Simulation summary

* CdNiO2 [R-3m]: LDA net magnetic moment 0.00 μB per atom
* MnFe$_4$ [Fmmm, orthorhombic]: PBEsol net magnetic moment 1.85 μB per atom
* Bi$_2$FeAlO$_6$ [C2/m, monoclinic], external pressure of 8 GPa: AM05 (remark: doubtful) net magnetic moment 0.24 μB per atom
* VFe$_5$Co$_4$ [P4/mmm, tetragonal]: revPBE (remark: doubtful) net magnetic moment 1.84 μB per atom